Calculated properties

crystal & space group & theory & magnetic moment [Bohr magnetons per atom] \\
\hline
Nb2Te & P4/nmm & optB86b-vdW & 0.0 \\
SnIn2Te & I-42d & r2SCAN+rVV10 & 0.0 \\
PdMg3 & P63/mmc & r2SCAN meta-GGA & 0.0 \\
PdLaSb & P63/mmc & r2SCAN meta-GGA & 0.0 \\